Calculated properties

compound  space group  system  functional  remark  result
wurtzite BeO  P6₃mc, no. 186  P_O, charge -1, defect conc. 1E20 cm-3, w/o free-carrier scattering  HSE06 (partly with r2SCAN force constants) + T-matrix and Boltzmann transport  the same calculation in r2SCAN missed its lab check on dopants that give free carriers; the change in the bonds probably reaches beyond the atoms calculated  average phonon-defect relaxation rate 1/τ at 3 THz, mass mismatch only 0.14 ns⁻¹; average phonon-defect relaxation rate 1/τ at 4 THz, mass mismatch only 0.50 ns⁻¹; average phonon-defect relaxation rate 1/τ at 6 THz, mass mismatch only 3.5 ns⁻¹; average phonon-defect relaxation rate 1/τ at 8 THz, mass mismatch only 20 ns⁻¹; average phonon-defect relaxation rate 1/τ at 12 THz, mass mismatch only 40 ns⁻¹; average phonon-defect relaxation rate 1/τ at 16 THz, mass mismatch only 41 ns⁻¹
amorphous oxide with a metal composition of In:Ga:Zn = 5:1:6  -  In atom (bonded to 5 O and 1 H; to 5 O without the defect; 2.17 Å from the defect) at interstitial H (charge -1; as H on metal; nearest metals In at 2.1 Å, In at 2.2 Å, In at 2.2 Å, In at 2.9 Å and Zn at 2.9 Å)  r²SCAN  not checked against measurements; a learned potential made the glass; usually not the lowest form at this charge; without the cell's charged background, about 0.2 eV higher per unit of positive charge; with the core hole its sign may differ  initial-state In 1s core-level shift (CLS) from the mean In binding energy in the defect-free film 0.03 eV; defect-induced initial-state shift in the In 1s binding energy of the same atom 0.14 eV
alpha-Al₂O₃  -  Pdᵢ  r²SCAN  -  dNN(Pd–O) at q = +2 2.09 Å; dNN(Pd–O) at q = +1 2.07 Å; dNN(Pd–O) at q = 0 2.04 Å; dNN(Pd–Al) at q = -2 2.18 Å
cyclic surface species [C(CH(CH₃)₂)CHCHC(CH₃)(O)CHCH] on Ru(101̄5)  -  -  RPBE//rev-vdW-DF2  the same calculation in rev-vdW-DF2 missed its lab check  formation energy relative to CH₄(g), H₂O(g) and H₂(g) 10.49 eV
amorphous In-Zn oxide (In:Zn = 1:2)  -  Zn atom (bonded to 4 O at 1.88 to 2.05 Å), defect-free, quenched sample 2  LAK on r2SCAN geometries  such values missed their lab check; a learned potential made the glass  ⁶⁷Zn NMR quadrupolar coupling parameter C_Q -26.5 MHz
Y-doped polar orthorhombic Hf₀.₅Zr₀.₅O₂ (Pca2₁) with Y on 6.25% of cation sites and charge-compensating vacancies on 1.56% of O sites  -  film constrained in plane to the (001) net of the polar phase, biaxially strained by +2%, own lowest-energy orientation, alloy modeled by one Hf₁₅Zr₁₅Y₂O₆₃ SQS  HSE06 on r2SCAN+rVV10 geometries  not checked against measurements  offset of the highest occupied level from that of the polar Pca2_1 film, aligned at the anions -0.02 eV; lowest unoccupied level relative to that of the polar Pca21 film, aligned at the anions 0.05 eV
amorphous InGaZnO₄  -  Zn atom (bonded to 4 O; 3.97 Å from the defect) at an O vacancy holding two H (charge +2; as one H on metal and a hydroxyl; the missing O was bonded to 1 In, 1 Ga and 1 Zn; nearest metals Zn at 1.9 Å, Ga at 2.0 Å, In at 2.5 Å, Ga at 2.7 Å and Ga at 3.1 Å)  r²SCAN  such values missed their lab check; a learned potential made the glass  ⁶⁷Zn NMR quadrupolar coupling parameter C_Q 29.8 MHz; η (EFG) 0.46
free-standing HfO₂ slab (parent phase: tetragonal P42/nmc, orientation: (112), cation layers: 8)  -  hkl in the 3.6 × 3.6 × 5.2 Å cell setting, 4 H₂O/36 Å² adsorbed on each face  r2SCAN on r2SCAN+rVV10 geometries  the same calculation in r2SCAN+rVV10 missed its lab check; it may have no barrier to the lower form; only metastable  E_surf (mean of both faces, relative to the crystal and free H2O at 0 K) -0.6 J/m2; adsorption energy per H₂O relative to the bare film (negative if favorable) -1.385 eV
gas-phase AlF₃(C₂H₄) fragmenting into AlF₂(C₂H₄) and atomic fluorine  -  -  ωB97M-V//ωB97X-D3(BJ)  not checked against measurements  bond dissociation energy at 0 K 6.24 eV
H atom loss from gas-phase GeH₂Cl⁻ to give GeHCl⁻  -  -  ωB97M-V//ωB97X-D3(BJ)  not checked against measurements  dissociation energy at 0 K 2.93 eV
monoclinic ZrO2  P21/c  Os on Zr's site, net spin 2 μB at charge +2 and 3 μB at charge +1  DD-r2SCAN  -  (2+/+) thermodynamic transition level above the valence band edge 1.59 eV; (2+/+) thermodynamic transition level below the conduction band edge 4.42 eV
layered hexagonal GaN doped with 50 cat% Sc, held flat  -  film constrained in plane to the (0001) net of the wurtzite phase, equibiaxial strain 0%, alloy modeled by one Ga₂₄Sc₂₄N₄₈ SQS  r²SCAN  not checked against measurements  energy referenced to the wurtzite film 188.7 meV per formula unit
Cl substituting for Se in an isolated 2H-WSe₂ monolayer biaxially stretched by 2%  -  -  HSE06  -  charge state with the lowest formation energy at midgap EF 1 e; upper end of the range of stable charges 1 e; smallest stable q (signed) 0.00 e
gas-phase reaction Si(CH3)3(OCH(CH2N(CH3)2)(CH3)) → Si(CH3)3(OCHCH3) + CH3N(CH2)CH3  -  -  optB88-vdW//PBE0-D3(BJ)  not checked against measurements  ΔHr(T = 298 K) 296.2 kJ mol⁻¹
Cl-substituted O site in an a-Al₂O₃ stack with Mo(110) electrodes on both sides and 6.2 more O per square nanometre  -  1.5 Å from the outermost atomic plane of the electrode at interface 1, coordinated by 1 Al and 3 Mo, 8.9×10¹³ cm⁻²  HSE06  one site in one model; includes a wider rearrangement of the stack; only its sign was checked against measurements  electron injection barrier shift (positive = EWF increase) -0.13 eV
Ge-doped o-ZrO₂ (Pca2₁) at 12.5% of the cation sites, with the dopants layered in successive adjacent cation planes perpendicular to a  -  zero stress, Zr₂₈Ge₄O₆₄ supercell, single domain, axis 1 ∥ long axis, axis 3 ∥ P (fluorite reference)  LDA  not checked against measurements  elastic stiffness constant C11 359 GPa; elastic stiffness constant C22 364 GPa; elastic stiffness constant C33 365 GPa; elastic stiffness constant C23 131 GPa; elastic stiffness constant C13 120 GPa; elastic stiffness constant C12 150 GPa
Cl-covered Si(001)-2×1  -  reaction H(g) + Cl* → HCl(g) (abstraction by a radical) at a surface Ge atom next to Si, lateral cell area of 2.36 nm²  RPBE//r2SCAN+rVV10  not checked against measurements  adsorption energy prior to reaction, negative for binding 0.07 eV; overall reaction energy, from separated reactants to separated products -1.25 eV; E(adsorbed products) − E(separated reactants), before desorption -1.18 eV; energy needed to release the adsorbed product into the gas phase -0.06 eV
the gas-phase reaction Pt(Me-amd)2 + H2O → Pt(OH)(Me-amd) + HMe-amd  -  Me-amd: N,N'-dimethylacetamidinato  transition-state theory on ωB97M-V//PBE0-D3(BJ)  not checked against measurements; the saddle lies below the separated products; the barrier from the reactants' complex may be much higher  base-10 logarithm of the per-molecule reaction rate in s⁻¹ at 200 °C and p(co-reactant) = 100 Pa -6.9; base-10 logarithm of the per-molecule reaction rate in s⁻¹ at 300 °C and p(co-reactant) = 100 Pa -4.0; base-10 logarithm of the per-molecule reaction rate in s⁻¹ at 400 °C and p(co-reactant) = 100 Pa -2.9
Si (001) (2×1 phase, H-capped elsewhere)  -  band of the Ge-C stretch of CH3 bonded to Ge (mixed with the motion of the slab's own bonds; one mode per cell) at the reacting site after the step SiH3CH3(g) → SiH3* + CH3* (at the two atoms of one dimer (bare Ge and bare Ge)), A_cell = 2.4 nm²  r2SCAN+rVV10  not checked against measurements; this method's intensities are noisy on Si and Ge, and weak ones by twofold or more; the product may have lower forms  surface-normal component of the infrared intensity per cell 2.3 km/mol
In2O3 (Ia-3) with W on 3.12% of the In sites (9.5×10²⁰ cm⁻³)  -  periodic array of neutral dopants, site beside 6 O, at the undoped r2SCAN lattice, site symmetry 2, no spin-orbit coupling  LAK on r2SCAN geometries  not checked against measurements; another form is close in energy, and other methods may prefer it  net magnetic moment per dopant 1.97 μB; magnetisation projected onto the W atom 1.51 μB; magnetic moment on the atoms neighboring W 0.04 μB
Si2N2O  Cmc21  O on N's site next to interstitial H, charge +1, spin 1/2, about C1 symmetry, nucleus: O with 2 Si at 1.62 to 1.63 Å, 2.81 Å from the atom with the most spin  HSE06  this charge is never the stable one  ¹⁷O isotropic hyperfine coupling constant -0.31 MHz; ¹⁷O dipolar hyperfine coupling T (A∥ = a_iso + 2T) -1.06 MHz; ¹⁷O quadrupole coupling constant -5.38 MHz; quadrupole asymmetry parameter 0.08; ∫(ρ↑ − ρ↓) dV over the atom's Voronoi cell 0.005 electrons; p-projected spin magnetization within the atom's PAW sphere 0.003 electrons
substitutional In on one Si site 4.4 Å below the Si-terminated C54-TiSi₂(111) surface  -  c > b > a cell setting  rev-vdW-DF2  this method missed its lab check on pure metals; the clean surface is partly reconstructed  substitution energy of In for Si (In referenced to gas-phase InH₃ minus 3/2 H₂, Si to solid Si) -0.45 eV
low-cristobalite SiO₂(101) with 4.9 F per nm²  -  ligand transfer F* + AlCl3 → Cl* + AlFCl2, which hands Cl to a top Si atom (originally bonded to 3 O and 1 F), A = 1.63 nm² per surface cell  HSE06-D3(BJ)//r2SCAN+rVV10  r2SCAN+rVV10 missed its lab check on barriers; a higher saddle may lie on the way  Ea from the adsorbed state 0.89 eV; ETS − E_separated reactants 0.16 eV; barrier for the reverse step, starting from the adsorbed products 0.70 eV; overall barrier including desorption (largest rise from any state to a later one) 1.00 eV
AlN  -  Cl_N, charge +1, spin 1/2, about Cs symmetry, nucleus: Al with 4 N at 1.87 to 1.90 Å, 3.32 Å from the atom with the most spin  HSE06  the isotropic part lacks core polarization  isotropic ²⁷Al HFCC 41.5 MHz; ²⁷Al dipolar hyperfine coupling b (A∥ = a_iso + 2b) 1.54 MHz